DFT results

r2SCAN meta-GGA predicts that orthorhombic CN3Ta2W2 (Pmm2, orthorhombic) has a density of 15.47 g/cm³, a mean distance to the nearest neighbour of 2.200 Å, a lattice constant a of 2.901 Å, a lattice constant b of 5.806 Å, a lattice constant c of 4.994 Å and a mean distance from the W site to its 6 nearest neighbours of 2.204 Å.

DFT-LDA gives Ag3NbS3Se (R3m) an energy of formation of -0.48 eV/atom.

DFT (PBEsol) gives monoclinic ordered Cd0.75Zn0.25Se0.75Te0.25 (Pm, monoclinic) (-0.8% biaxial strain in the (010) plane) (remark: without LO-TO splitting) a top optical phonon of 215 cm-1.

HSE06 hybrid DFT predicts that tetragonal GeTiV (I4/mmm, tetragonal) has a density of states within about 0.2 eV of the Fermi level of 0.417 states/eV per atom.

In the lab, CaH2 (orthorhombic, C29 type, Pnma) shows a formation enthalpy of -45.1 kcal/mol. DFT-LDA gives Ni2In-type CaH2 (started as P63/mmc) an energy of formation of -0.71 eV/atom.

HSE06 hybrid DFT gives monoclinic F4InY (C2/c, monoclinic) a calculated band gap of 3.55 eV.

HSE06 hybrid DFT predicts that tetragonal CoNbNiSi2 (I-4m2, tetragonal) (remark: doubtful) has a bulk modulus of 195 GPa.

r2SCAN meta-GGA gives tetragonal Ba2Lu2O5 (P4/mmm, tetragonal) (+3% biaxial strain in the (001) plane) an energy relative to the unstrained cell of 22.82 meV/atom and a mean in-plane stress, positive in tension of 6.910 GPa.